In the lab, unstrained SnTe (rock-salt, Fm-3m) shows a band gap of 0.3 eV (0 K, direct). At the DFT-LDA level, rock salt tin monotelluride (Fm-3m) (+1.5% uniaxial strain along [111]) shows a calculated VBM–CBM gap of 0.0 eV. At the r2SCAN meta-GGA level, HfCu$_{4}$Zn (F-43m) (-1% uniaxial strain along [110]) shows a V/N of 13 Å³ per atom.